Within PBEsol+SOC, TaCo2Ni [I-4m2] is found to have a theoretical band gap of 0.0 eV.
Co3AlSi5 [C2/c] was studied in DFT (PBEsol), where its theoretical band gap equals 0.0 eV.
Within PET-OMat-S (machine-learned potential), the (100) Rb2SrSnTe4 surface [I-42m] (13.0-Å-thick slab) is found to have a surface energy of 0.1 J/m2.
Within DFT (PBEsol), the (010) MgInBi surface [Pnma] (10.0-Å-thick slab) is found to have a mean distance to the nearest neighbour of 3.016 Å, a distance between the film's outermost nuclei of 7.768 Å and a shortest distance between two atoms of 2.947 Å.
V_S^{0} in a sheet of platinum disulfide (PtS2) (36-atom simulation cell, S-rich chemical potentials) was studied in vdW-DF-C09 (remark: doubtful: it includes the strain energy of another functional's geometry), where its formation energy equals 2.3 eV.
InAl3Ga2Se5S [Cm] was studied in mBJ (remark: doubtful), where its electron effective mass equals 0.47 m_e.
Within DFT (PBEsol), Si_Al (site 1 of 3) in PtCuAl6 [Pmmm] (substitution level 1/24) is found to have a substitution energy of 0.3 eV.
Within MACE-MPA-0 (machine-learned potential), Ni substituting for Mo in beta-MoB2 [R-3m] (1 in 8) is found to have a substitution energy of 1.4 eV.
Within DFT (r2SCAN), the (100) ZrIrPtZn surface [I-4m2] (6.1-Å-thick slab) is found to have a mean distance to the nearest neighbour of 2.705 Å, a distance between the film's outermost nuclei of 4.621 Å and a shortest distance between two atoms of 2.660 Å.
the (100) Fe2CoNi3 surface [Cmmm] (3.5-Å-thick slab) was studied in hybrid DFT (HSE06), where its theoretical band gap equals 0.0 eV.
The (110) surface of CoPd3 [P4/mmm] (7.6 Å film) was studied in DFT-LDA, where its density of states within about 0.2 eV of the Fermi level equals 1.361 states/eV per atom, its spin polarisation near the Fermi level equals -56.36 % and its largest spin moment on one atom equals 2.073 μB.
Within hybrid DFT (HSE06), cobalt sulfarsenide (CoAsS) [P2_13] is found to have a theoretical band gap of 1.7 eV. When CoAsS (cobaltite, Pca21) is measured, the band gap is 0.75 eV (298 K).